Computed values

[r2SCAN+rVV10] single Co adatom on Al(111) with Ag in a quarter of its top layer (remark: this method missed its lab check on metal adatoms; a lower site may have been missed; functionals disagree on its spin; the added element's arrangement is assumed; one such structure, met by chance): adsorption energy from the isolated gas-phase atom, surface-incorporated or rearranged configuration = -4.499 eV
[DD-PBE0 on HSE06 geometries] quartz-type GeO2, substitutional Al on the Ge site neighboring substitutional Hf on the Ge site, q = 0, S = 1/2, approximately C1 symmetry (remark: HSE06, which gave the structure, may spread the hole too far): total aluminum spin population = -0.01 electrons, total germanium spin population = 0.00 electrons, total hafnium spin population = -0.01 electrons, total oxygen spin population = 1.02 electrons
[rev-vdW-DF2] HCOOH adsorbed on the (111) face of iridium with an existing adlayer of 3.1 acac/nm², 1.61 nm² cell, acac: acetylacetonate (remark: this method missed its lab check on clean surfaces; the layer rearranges into a lower form than its reference; the layer has a lower arrangement that the search missed; the search may have missed a lower arrangement of the layer; the clean surface's cell may differ in width; it binds differently on the clean surface): adsorption energy penalty vs. the clean surface (positive = weaker binding) = 0.06 eV
[r2SCAN on HSE06 geometries] corundum (Al2O3), Mo interstitial, charge +1, spin 1/2, about Ci symmetry, nucleus: O with 4 Al at 1.88 to 2.14 Å and 1 Mo at 2.12 Å, 2.12 Å from the atom with the most spin, mean of 2 alike (remark: in a test radical the isotropic part was over 25% off the all-electron value): ¹⁷O hyperfine coupling (Axx + Ayy + Azz)/3 = -1.48 MHz, electron–nuclear dipolar coupling constant T for ¹⁷O (A∥ = A_iso + 2T) = -3.91 MHz
[scalar-relativistic ωB97M-V] pair of neutral Ta and Hg atoms in vacuum, lowest-energy electronic solution found, vs. two non-interacting atoms (remark: not checked against measurements; lacks spin-orbit coupling, which matters here): two-body interaction energy at 1.2 Å separation = 130.2 eV, two-body interaction energy at 1.3 Å separation = 85.05 eV, two-body interaction energy at 1.4 Å separation = 56.36 eV, two-body interaction energy at 1.5 Å separation = 37.76 eV, two-body interaction energy at 1.6 Å separation = 25.52 eV, two-body interaction energy at 1.8 Å separation = 11.79 eV
[DFT-r2SCAN] PtAl2 (Fm-3m, No. 225), Cr diffusion via vacancies, Al-substitutional, in a pair with V_Al, rich limits at Δμi = 0 or zero vacancy formation energy, whichever is reached first, without other compounds (remark: this method missed its lab check; diffusion in real samples may be far faster): diffusion activation energy at the equilibrium vacancy concentration under Pt-rich conditions = 2.05 eV, diffusion activation energy at the equilibrium vacancy concentration under Al-rich conditions = 3.50 eV
[a mean-field microkinetic model on r2SCAN+rVV10//rev-vdW-DF2 (worse than guessing on published processes)] thermal ALD of Ni2Al3 on Al-terminated Ni2Al3(10-11) from Ni(dmap)2, then Al(N(CH3)2)3, then H2, doses: 10 Pa for 2 s then 100 Pa for 10 s then 100 Pa for 10 s, with 5 s purges, dmap: 1-dimethylamino-2-propoxide (remark: this model missed its lab check; growth from the precursor alone may be false; the precursor already loosens a ligand as it lands; the model has no sink for the precursor's carbon, so any that stays limits growth; saturation is unsure, as dense layers rebuild the surface; no growth of Ni2Al3, with solid C favoured; that may be false, as this functional puts deposition too far uphill): net Al gain per ALD cycle at a substrate temperature of 200 °C = -0.0053 atoms/nm², net Ni gain per ALD cycle at a substrate temperature of 200 °C = 0.035 atoms/nm²
[r2SCAN+rVV10] MgZnSe2 (P-4m2, No. 115), substitutional Cu on the Zn site, atomically ordered alloy: Q_Bader(Cu), q = +1 = 0.61 e, Q_Bader(Cu), q = 0 = 0.59 e, Q_Bader(Cu), q = -1 = 0.41 e
[DD-PBE0 on HSE06 geometries] monoclinic HfO2, substitutional Lu on the Hf site neighboring substitutional Y on the Hf site, charge -1, spin 1/2, about C1 symmetry, nucleus: Lu with 7 O at 2.16 to 2.29 Å, part of the defect, 2.24 Å from the atom with the most spin (remark: this charge is never the stable one): site spin magnetisation (Voronoi-cell integration) = -0.001 electrons
[BEEF-vdW on rev-vdW-DF2 geometries] hydroxylated rutile SnO2(110), with 4.7 terminal OH and 4.7 bridging OH per nm², ordered monolayer of the silanetriol C4H12O3Si (O-H* + R-Si(OH)3 → O-Si(OH)2R* + H2O, R = butyl), molecules packed at 4.66 per nm², 2 to a cell (remark: not checked against measurements; sensitive to the slab's thickness; the silanes aren't cross-linked; includes a rearrangement of the surface): average reaction energy per adsorbate (uncoated surface and gas as reference, negative = favourable) = -0.05 eV
[RPBE//r2SCAN+rVV10] AlN(10-10), outermost Al atoms each bonded to one NH2, outermost N atoms each bonded to one H, reaction N-AlMe(OiPr)* + NH2 → N-Al(NH2)(OiPr)* + Me (ligand's substitution by a radical; following N-H* + AlMe2(OiPr) → N-AlMe(OiPr)* + CH4; the grafted Al is bonded to one N and one NH2 of the surface), in-plane supercell area 0.93 nm² (remark: not checked against measurements): adsorption energy before reaction, E(adsorbed) − E(separated) = 0.02 eV, reaction energy ΔE, separated reactants → separated products = -1.16 eV, E(adsorbed products) − E(separated reactants), before desorption = -1.07 eV, desorption energy of the gaseous product = -0.09 eV
[DFT-HSE06] cubic GaAs, substitutional N on the As site neighboring the H interstitial, charge 0, spin 1/2, about C3v symmetry, nucleus: As with 4 Ga at 2.45 to 2.48 Å, 8.4 Å from the atom with the most spin, mean of 6 alike: eQV_zz/h at the ⁷⁵As nucleus = 10.8 MHz, nuclear quadrupole coupling asymmetry η = 0.23, site spin magnetisation (Voronoi-cell integration) = 0.001 electrons